First-principles data

r²SCAN+rVV10 predicts that (001)-oriented polar orthorhombic Hf$_{0.5}$Zr$_{0.5}$O$_{2}$ (space group Pca2_1) between short-circuited oxygen-terminated RuO$_{2}$(100) electrodes (8 cation planes thick, ordered alloy, rutile RuO2 strained to fit the film, abrupt single-domain model, polarization counted from cubic fluorite, with 1/2 O removed and 1/2 F added for each outermost cation at its top interface, polarized away from the top interface, at the interface that the polarization points away from) (remark: not checked against measurements; the film reconstructed here) has a Zr(film)–O(electrode) contacts per unit interface area of 5.0 per nm², a shortest distance from a film zirconium atom to an electrode oxygen atom of 2.12 Å, a mean interfacial bond length between film Zr and electrode O of 2.32 Å, a Hf(film)–O(electrode) contacts per unit interface area of 6.3 per nm², a shortest distance from a film hafnium atom to an electrode oxygen atom of 2.13 Å and a mean interfacial bond length between film Hf and electrode O of 2.27 Å.